{"formula": "Sc6Ti3C7", "sg": "P-31m", "case": "dilute O impurity", "xc": "DFT-r2SCAN", "enthalpy of solution of O substituting for C [eV]": -7.11, "solution energy of O on the C site at saturation [eV]": -0.26, "ΔV per O-for-C substitution [Å^3]": -2.9}
{"formula": "LuScC", "sg": "R3", "case": "dilute O solute", "xc": "DFT-r2SCAN", "enthalpy of solution of O substituting for C [eV]": -6.87, "solution energy of O on the C site at saturation [eV]": -0.02, "ΔV per O-for-C substitution [Å^3]": -4.3}
{"formula": "Ta4WC4", "sg": "I4/m", "case": "dilute O impurity", "xc": "DFT-r2SCAN", "enthalpy of solution of O substituting for C [eV]": -1.84, "solution energy of O on the C site at saturation [eV]": 2.08, "ΔV per O-for-C substitution [Å^3]": 0.0}
{"formula": "Ta2WC2", "sg": "Immm", "case": "dilute O solute", "xc": "DFT-r2SCAN", "enthalpy of solution of O substituting for C [eV]": -1.69, "solution energy of O on the C site at saturation [eV]": 2.23, "ΔV per O-for-C substitution [Å^3]": -0.7}
{"formula": "KIn3C2", "sg": "Immm", "case": "dilute O impurity", "xc": "DFT-r2SCAN", "enthalpy of solution of O substituting for C [eV]": 2.81, "solution energy of O on the C site at saturation [eV]": 6.26, "ΔV per O-for-C substitution [Å^3]": 0.6}
{"formula": "Sc4Hf2C5", "sg": "C2/m", "case": "dilute O impurity", "xc": "DFT-r2SCAN", "enthalpy of solution of O substituting for C [eV]": -7.09, "solution energy of O on the C site at saturation [eV]": -0.24, "ΔV per O-for-C substitution [Å^3]": -6.3}
{"formula": "TaWC2", "sg": "P63/mmc", "case": "dilute O impurity", "xc": "DFT-r2SCAN", "enthalpy of solution of O substituting for C [eV]": -2.50, "solution energy of O on the C site at saturation [eV]": 1.42, "ΔV per O-for-C substitution [Å^3]": 4.1}
{"formula": "BaSiC3", "sg": "R-3m", "case": "dilute O solute", "xc": "DFT-r2SCAN", "enthalpy of solution of O substituting for C [eV]": 2.43, "solution energy of O on the C site at saturation [eV]": 7.74, "ΔV per O-for-C substitution [Å^3]": 0.3}
{"formula": "Sc3Hf11C13", "sg": "P2/m", "case": "dilute O solute", "xc": "DFT-r2SCAN", "enthalpy of solution of O substituting for C [eV]": -7.25, "solution energy of O on the C site at saturation [eV]": -0.40, "ΔV per O-for-C substitution [Å^3]": -10.6}
{"formula": "TaNbC2", "sg": "I41/amd", "case": "dilute O solute", "xc": "DFT-r2SCAN", "enthalpy of solution of O substituting for C [eV]": -3.13, "solution energy of O on the C site at saturation [eV]": 0.74, "ΔV per O-for-C substitution [Å^3]": 1.5}
{"formula": "Sc2C", "sg": "P-3m1", "case": "dilute O solute", "xc": "DFT-r2SCAN", "enthalpy of solution of O substituting for C [eV]": -6.86, "solution energy of O on the C site at saturation [eV]": 0.13, "ΔV per O-for-C substitution [Å^3]": -7.7}
{"formula": "Sc3C2", "sg": "C2/m", "case": "dilute O impurity", "xc": "DFT-r2SCAN", "enthalpy of solution of O substituting for C [eV]": -7.14, "solution energy of O on the C site at saturation [eV]": -0.29, "ΔV per O-for-C substitution [Å^3]": -3.6}